compound & symmetry & functional & result \\
\hline
ZrNiGa$_2$ & Cmcm, #63 & r²SCAN & mean atomic volume 15 Å^3/atom \\
Zr$_3$N$_2$ & Immm, #71 & r²SCAN & interband imaginary permittivity ε″ at 0.5 eV 34; interband imaginary permittivity ε″ at 0.75 eV 22; interband imaginary permittivity ε″ at 1 eV 22; interband imaginary permittivity ε″ at 1.25 eV 22; interband imaginary permittivity ε″ at 1.5 eV 24; interband imaginary permittivity ε″ at 2 eV 24 \\